Calculated properties

Within DFT (LDA), a (10$\bar{1}$0)-oriented surface of MgZn2-type KAg$_{2}$ (14.9 Å thick) is found to have an electronic density of states near the Fermi level (within about 0.2 eV) of 0.294 states/eV per atom.
The Li$_{Au}$ defect in Au$_{2}$Ag$_{7}$Sn$_{3}$ [Amm2] (1 in every 6 substituted) was studied in DFT-PBEsol (remark: doubtful), where its electronic density of states near the Fermi level (within about 0.4 eV) equals 0.318 states/eV per atom.
Ti substituting for Ni in NiAl2O4 [I41/amd] (1 in 4) was studied in DFT-PBEsol, where its electronic density of states near the Fermi level (within about 0.4 eV) equals 0.425 states/eV per atom and its highest spin moment of any atom equals 1.263 μ_B.
A (110)-oriented surface of Pt$_{3}$Pd$_{2}$ [I4/mmm] (7.8 Å thick) was studied in N12 (remark: doubtful: it includes the strain energy of another functional's geometry), where its surface energy σ equals 1.9 J m-2.
Within DFT-PBEsol, a (11$\bar{2}$0)-oriented surface of FrKCl$_{2}$ [R$\bar{3}$m] (7.0 Å thick) is found to have an electron affinity (EA) of 1.6 eV.
SnGeTe$_{2}$ [Cmcm] was studied in DFT-HSE06 (remark: doubtful: it includes the strain energy of another functional's geometry), where its mixing energy relative to GeTe and SnTe in the I4/mmm structure equals 10.76 meV atom⁻¹.
A (100)-oriented surface of Ta$_{5}$Ru [C2/m] (19.4 Å thick) was studied in OFR2, where its calculated energy band gap equals 0.0 eV.
CuSiO$_{3}$ [Pmma] was studied in DFT-HSE06 (remark: not the ground state), where its calculated HOMO-LUMO energy gap ΔE$_{HL}$ equals 3.805 eV and its highest spin moment of any atom equals 0.777 μ_B.